Computed values

formula, space group, system, theory, remark, result, observed
Y2Sc2InN5(100), C2/m, 9.5 Å thin film, PET-MAD-S 1.6+D3(BJ) (machine-learned potential), -, surface formation energy 3.5 J/m2, -
MgCdZnO3(11-20), P3m1, 7.8 Å thin film, DFT (r2SCAN), -, conduction band minimum below the vacuum level 4.6 eV, -
cubic GaN(110), -, 7.9 Å thin film, PBE0@PBE, -, conduction band minimum below the vacuum level 3.4 eV, "GaN (wurtzite, P63mc): electron affinity 4.1 eV (298 K)"
ordered Sn0.25Si0.5Ge0.25, Cm, -, DFT (LDA), doubtful: the gap is so narrow that the bands may be crossed or inverted, calculated band-gap energy 0.1 eV, -
Ru(001), Fm-3m, 9.4 Å thin film, DFT (PBE), -, work function φ 4.9 eV, Ru (P63/mmc): work function 5.52 eV ((001) face)
ordered Si0.875Ge0.125, P-43m, -, DFT (PBE), -, bulk modulus K 85 GPa, -
SiSn, Ama2, "(100) surface, 4.2 Å film, hydrogen-capped", PET-OMat-S (machine-learned potential), -, surface energy referenced to the bulk and molecular H2 0.117 J/m2, -
ordered Ge0.5Si0.5O2(010), Cmmm, 6.1 Å thin film, PET-OMat-S (machine-learned potential), -, surface formation energy 0.7 J/m2, -
MgZnO2, P3m1, "Ga substituting for Zn, 1 in 9", BLYP, doubtful: it includes the strain energy of another functional's geometry, substitution energy 0.7 eV, -
ZrNbSi2, Pmc21, -, DFT (PBE), -, lattice constant a 3.768 Å; lattice parameter b 5.187 Å; c 6.782 Å, -
TiNbC2, R-3m, "Ta substitutional on Nb, 1/7 substitution", DFT (PBEsol), -, lattice constant a 3.097 Å; c 15.12 Å; ⟨d⟩ from the doped site to its 6 NNs 2.198 Å; change in average atomic volume -0.011 %, -
Pb, -, "film with its surfaces parallel to the (001) planes, roughly 7 Å in thickness, outermost Pb sites occupied by Bi", DFT (PBEsol), -, density of electronic states g(E) within roughly 0.2 eV on either side of the Fermi level 0.646 states/eV per atom, -
rock salt InP(001), Fm-3m, 10.9 Å thin film, DFT (r2SCAN), doubtful, density of electronic states g(E) within roughly 0.2 eV on either side of the Fermi level 0.448 states/eV per atom, -
2H-AlN(10-10), -, 5.4 Å thin film, HSE06@PBE, -, conduction band minimum below the vacuum level 2.8 eV, AlN (P63mc): electron affinity 1.9 eV
Pt3PdBi8, R-3, -, DFT (PBEsol), doubtful: it includes the strain energy of another functional's geometry, heat of formation -0.2 eV atom⁻¹, -
Sn3Ge3Se2STe3, Cm, -, DFT (r2SCAN), -, V/N 28 Å³/atom, -
SrCa5, C2/m, "Hf substitutional on Sr, 1/6 substitution", DFT (PBE), -, density of electronic states g(E) within roughly 0.4 eV on either side of the Fermi level 1.291 states/eV per atom, -
InGa3Al2As6, Cm, -, DFT (PBE), -, mean interatomic distance between arsenic and its 4 nearest neighbouring atoms 2.520 Å, -
Fe4Co3Pt, P4/mmm, -, PET-OMat-S (machine-learned potential), -, heat of formation -0.1 eV atom⁻¹, -
SnPt2Se6, P-3m1, "neutral Sn vacancy, 36-atom cell", r2SCAN+D3(BJ), -, density of electronic states g(E) within roughly 0.4 eV on either side of the Fermi level 0.378 states/eV per atom, -
Pb2SnSe2Te, I4/mmm, -, DFT (r2SCAN), doubtful: it includes the strain energy of another functional's geometry, heat of formation -0.5 eV atom⁻¹, -
ordered AlP0.4As0.6, Cm, "neutral As vacancy (site 1 of 3), 30 atoms per supercell, pure elements as reference", DFT (PBEsol), -, energy of formation 3.9 eV, -
Sb2Te3, -, two-dimensional (2D) nanosheet, AM05, -, conduction band minimum below the vacuum level 4.2 eV, -
RbAlHf2S5O, Cm, "neutral native Rb interstitial, 30 atoms per supercell, pure elements as reference", PET-OMat-S (machine-learned potential), -, energy of formation -2.1 eV, -